Simulation summary

1. VRh2Pt (Ama2): GGA-PBEsol density of states within about 0.2 eV of the Fermi level 0.736 states/eV per atom, shear modulus (Hill average) 131.1 GPa, Young's modulus (Hill average) 341.4 GPa, Poisson's ratio (Hill average) 0.302, longitudinal speed of sound in a polycrystal 5.785 km/s, transverse speed of sound in a polycrystal 3.082 km/s
2. Mg3Ir2Ag(110) slab (P4/mmm), 11.2 Å thick film: r2SCAN+rVV10 (remark: doubtful) density of states within about 0.2 eV of the Fermi level 0.370 states/eV per atom
3. Pd5S2(001) slab (C2/c), 10.7 Å thick film: HSEsol density of states within about 0.2 eV of the Fermi level 0.259 states/eV per atom
4. Ta2Pt(100) slab (I4/mcm), 12.7 Å thick film: LDA density of states within about 0.2 eV of the Fermi level 0.996 states/eV per atom
5. FeCoZn(100) slab (I4mm), 11.4 Å thick film: HSE density of states within about 0.2 eV of the Fermi level 0.230 states/eV per atom, spin polarisation near the Fermi level 5.90 %, largest spin moment on one atom 3.311 μB
6. CrP2, (100) film, about 7 Å thick, with Mo for the outermost Cr: GGA-PBEsol density of states within about 0.2 eV of the Fermi level 0.543 states/eV per atom
7. Ta6Cr5Mn (Immm), (001) surface, 6.5 Å film: HSE density of states within about 0.2 eV of the Fermi level 0.603 states/eV per atom, largest spin moment on one atom 3.043 μB
8. Ta5Ru(110) slab (P4/mmm), 11.3 Å thick film: HSEsol+SOC density of states within about 0.2 eV of the Fermi level 0.644 states/eV per atom
9. FeZn(110) slab (P4/mmm), 7.1 Å thick film: HSE (remark: doubtful: the cells may be in different spin or electronic states, so their differences needn't come from the stated change) density of states within about 0.2 eV of the Fermi level 0.343 states/eV per atom, spin polarisation near the Fermi level -22.47 %, largest spin moment on one atom 3.163 μB
10. YScSe2(11-20) slab (R3m), 5.7 Å thick film: HSE density of states within about 0.2 eV of the Fermi level 0.461 states/eV per atom
11. Mg4Pd2GaAl(11-20) slab (P-6m2), 10.9 Å thick film: HSE density of states within about 0.2 eV of the Fermi level 0.419 states/eV per atom
12. LaAg2Zn2, slab model of the (100) surface, ~8 Å thick, indexed on the ordered crystal's axes, outermost Ag replaced by Au: r²SCAN density of states within about 0.2 eV of the Fermi level 0.572 states/eV per atom
13. Ti2CrZn(110) slab (P4/mmm), 6.5 Å thick film: r²SCAN density of states within about 0.2 eV of the Fermi level 1.387 states/eV per atom
14. Co2Al3(001) slab (I4/mmm), 14.1 Å thick film: v2-sregTM density of states within about 0.2 eV of the Fermi level 0.276 states/eV per atom, spin polarisation near the Fermi level 62.97 %, largest spin moment on one atom 0.717 μB
15. FeCo4, slab model of the (0001) surface, around 8 Å thick, {111} surface in the parent cubic setting, substitutional Ni on the outermost Co sites: vdW-DF2 density of states within about 0.2 eV of the Fermi level 1.425 states/eV per atom, spin polarisation near the Fermi level -75.88 %, largest spin moment on one atom 2.623 μB
16. PtCu8 (I4/mmm), (001) surface, 3.6 Å film: HSE (remark: doubtful) density of states within about 0.2 eV of the Fermi level 0.218 states/eV per atom
17. YPdZn(10-10) slab (P-62m), 18.7 Å thick film: vdW-DF3-opt2 density of states within about 0.2 eV of the Fermi level 0.728 states/eV per atom
18. Pd8Cu, slab model of the (110) surface, around 12 Å thick, {100} surface in the parent cubic setting, substitutional Ni on the outermost Pd sites: GGA-PBEsol density of states within about 0.2 eV of the Fermi level 1.542 states/eV per atom, spin polarisation near the Fermi level -60.44 %, largest spin moment on one atom 0.903 μB
19. ScCuGa2 (Cmcm), (010) surface, 9.6 Å film: HSE density of states within about 0.2 eV of the Fermi level 0.395 states/eV per atom
20. TaSn2S6 (C2/m), sheet, 1 layer: rVV10 density of states within about 0.2 eV of the Fermi level 0.209 states/eV per atom
21. TiNb3(110) slab (Fm-3m), 4.6 Å thick film: r2SCAN+SOC density of states within about 0.2 eV of the Fermi level 1.426 states/eV per atom
22. Hf2VC3 (P-3m1): r²SCAN density of states within about 0.2 eV of the Fermi level 0.362 states/eV per atom
23. ScTi4Ir5(101) slab (P4/mmm), 8.7 Å thick film: rMS-RPBEl (remark: doubtful) density of states within about 0.2 eV of the Fermi level 0.654 states/eV per atom
24. Ti3MoRh2(110) slab (P4/mmm), 8.8 Å thick film: vdW-DF3-opt1 density of states within about 0.2 eV of the Fermi level 0.920 states/eV per atom